First-principles data

According to MS-PBEl, a free-standing 2D crystal of TaMo₃S₄Se₄ has a N(E) within ~0.4 eV of E_F of 0.311 states/eV per atom.
At the r²SCAN+SOC level, Mg2YPt9 in P4/mmm shows a N(E) within ~0.4 eV of E_F of 0.741 states/eV per atom.
According to vdW-DF3-opt1, the Au_{Cu} defect (next to 7 La and 2 Ru) in La₄RuCu₃ in Pmm2 (1 in 12) has a N(E) within ~0.4 eV of E_F of 0.850 states/eV per atom.
According to PBEsol, a neutral vanadium-on-ruthenium antisite defect in V₇Ru in Im3̄m (32-atom cell) has a N(E) within ~0.4 eV of E_F of 1.341 states/eV per atom.
According to HSE06, the S_{N} defect in Ti₃Ga₂N in P4₁32 (1 in 4) has a N(E) within ~0.4 eV of E_F of 0.404 states/eV per atom.
At the SCAN level, the Sb_{Te} defect (next to 1 Nb and 2 W) in NbW₂MoTe₈ in Pmm2 (1 in 16) shows a N(E) within ~0.4 eV of E_F of 0.370 states/eV per atom.
According to r²SCAN+SOC, the O_{P} defect (site 1 of 2) in MgPtP in Pmc2₁ (1 in 8) has a N(E) within ~0.4 eV of E_F of 0.268 states/eV per atom.
According to PBEsol, a neutral Cu-on-Co antisite in CoNi3Cu4 in P-4m2 (32-atom cell) has a N(E) within ~0.4 eV of E_F of 1.025 states/eV per atom, a degree of spin polarisation around E_F of -45.17 %, a net spin magnetic moment per cell of 8.584 μ_B and a largest local spin magnetic moment μ_spin of 1.620 μ_B.
At the HISS level, Zr substituting for Nb in NbMo7 in R-3m (1 in 4) shows a N(E) within ~0.4 eV of E_F of 0.369 states/eV per atom.
At the HSE06 level, the Bi_{Pt} defect in PtAg₃ in Pm3̄m (1 in 8) shows a N(E) within ~0.4 eV of E_F of 0.220 states/eV per atom.
According to r²SCAN+rVV10, the V_{Mn}× defect in MnRu₂As in P4/mmm (32-atom cell) has a N(E) within ~0.4 eV of E_F of 0.542 states/eV per atom, a degree of spin polarisation around E_F of 54.41 %, a net spin magnetic moment per cell of 24.11 μ_B and a largest local spin magnetic moment μ_spin of 3.610 μ_B.
According to PBEsol, the Hf_{Ti} defect (10-fold site) in Ti₃Bi in C2/c (1 in 24) has a N(E) within ~0.4 eV of E_F of 1.068 states/eV per atom.
At the AM05 level, Y₂IrPdC in P4/mmm shows a N(E) within ~0.4 eV of E_F of 0.417 states/eV per atom.
At the r²SCAN+rVV10 level, Ga substituting for Si (site 3 of 3) in Si4GeSn3 in Pmm2 (1 in 16) shows a N(E) within ~0.4 eV of E_F of 0.160 states/eV per atom.
According to PBEsol, ZrCoZnIn in F-43m has a N(E) within ~0.4 eV of E_F of 0.502 states/eV per atom.
According to optB88-vdW, Fe substituting for W in V2W in Fd-3m (25% Fe) has a N(E) within ~0.4 eV of E_F of 0.901 states/eV per atom, a degree of spin polarisation around E_F of 14.91 %, a net spin magnetic moment per cell of 2.591 μ_B and a largest local spin magnetic moment μ_spin of 2.183 μ_B.
At the r2SCAN level, SnGe3 in R3m shows a N(E) within ~0.4 eV of E_F of 0.056 states/eV per atom.
At the HSE06+D3(BJ) level, the As_{Se} defect (site 2 of 5) in TaSn₄Se₁₀ in P3̄m1 (1 in 30) shows a N(E) within ~0.4 eV of E_F of 0.189 states/eV per atom.
At the GFN1-xTB (tight binding) level, TaNbW2S8 in P-6m2 shows a N(E) within ~0.4 eV of E_F of 0.484 states/eV per atom.
According to HSE06, CaSn₂ in R3̄m has a N(E) within ~0.4 eV of E_F of 0.155 states/eV per atom, a shear modulus (VRH average) of 24.09 GPa, a modulus of elasticity (Hill average) of 60.27 GPa, a c11 of 77.59 GPa, a c12 of 28.99 GPa and a c13 of 25.19 GPa.
According to EV93, the (110) surface of Ti3IrO in Cmcm (11.4 Å film) has a N(E) within ~0.4 eV of E_F of 0.849 states/eV per atom.
According to r²SCAN+SOC, Ti₂NbPd₉ in P4/mmm has a N(E) within ~0.4 eV of E_F of 1.127 states/eV per atom.
According to HSE06, CoAuCuSn₃ in P3̄m1 has a N(E) within ~0.4 eV of E_F of 0.357 states/eV per atom.
According to PBEsol, the V_{W}× defect (site 3 of 7) in Ta₄NbW₁₁ in P4̄m2 (32-atom cell) has a N(E) within ~0.4 eV of E_F of 0.577 states/eV per atom.
According to LDA, Nb2GaC MAX phase in P63/mmc has a N(E) within ~0.4 eV of E_F of 0.410 states/eV per atom.
According to r2SCAN, BaPd3Ga4 in P4/mmm has a N(E) within ~0.4 eV of E_F of 0.417 states/eV per atom.
At the PBEsol level, Mg₄Ag₃Ga in P4/mmm shows a N(E) within ~0.4 eV of E_F of 0.304 states/eV per atom.
According to r2SCAN, a vanadium-on-niobium substitution (site 2 of 2) in Ta₂Nb₂TiC₅ in R3m (1 in 8) has a N(E) within ~0.4 eV of E_F of 0.330 states/eV per atom.
At the PBEsol level, the Sc_{Zr} defect (14-fold site) in Zr₆FeSb₂ in P31m (1 in 18) shows a N(E) within ~0.4 eV of E_F of 0.953 states/eV per atom.
At the HSE06 level, the Cᵢ× defect in Hf₆NbC₇ in R3̄m (42-atom cell) shows a N(E) within ~0.4 eV of E_F of 0.161 states/eV per atom.
According to LDA, the V_{W}× defect (next to 6 Se) in NbW₃S₂Se₆ in Imm2 (24-atom cell) has a N(E) within ~0.4 eV of E_F of 0.467 states/eV per atom.
According to HSE06, W4CoCuAl10 in P4/mmm has a N(E) within ~0.4 eV of E_F of 0.111 states/eV per atom, a degree of spin polarisation around E_F of -11.26 % and a largest local spin magnetic moment μ_spin of 2.000 μ_B.